Computed values

Ge [Fd-3m], under a constant hydrostatic pressure of 4 GPa, in tension along [111], other stresses relaxed, stress and strain counted from the hydrostatic state
functional: PBEsol
remark: not checked against measurements
tensile σ_ideal (first true-stress peak): 16.9 GPa
critical engineering strain εc at peak tensile stress: 20 %

HfO2 (amorphous, 6.7 surface OH per nm²), O atom (bonded to C and Al, and to Hf of the surface) of intact adsorbed AlMe2(OiPr), coverage 0.84 per nm²
functional: r²SCAN+rVV10
remark: one small patch, and a learned potential made the glass
bonded O–C distance: 1.43 Å
bonded O–Al distance: 1.83 Å
O–Hf bond length to the surface: 2.23 Å
Δz above the uppermost heavy atom of the adsorbate-free surface: -1.4 Å